aluminium (Al) (Fm-3m), Fe substituting for Al at the unstable stacking fault for 1/6[11-2] slip on (111) by PBEsol on r2SCAN geometries (remark: not checked against measurements; the reference site may not be converged; this method finds another magnetic state) -> segregation energy (on the site nearest the fault plane, negative if bound) 0.134 eV, segregation energy (on the lowest site near the fault, negative if bound) -0.043 eV
W (Im-3m), Co on W's site at the top of the slip by 1/2[11-1] on (112) by RPBE on r2SCAN geometries (remark: not checked against measurements; the reference site may not be converged) -> segregation energy (on the site nearest the fault plane, negative if bound) -0.874 eV